{"compound": "Ag3AuCu2Sn2", "space_group": "Pm", "system": "+3% biaxial strain in the (010) plane", "method": "PW91", "remark": "doubtful", "strain energy [meV atom⁻¹]": 8.437}
{"compound": "hawleyite (CdS)", "system": "-0.5% (001) biaxial strain", "method": "PBE", "frequency of the lowest Γ-point optical mode (negative values denote imaginary frequencies) [cm⁻¹]": 218.4}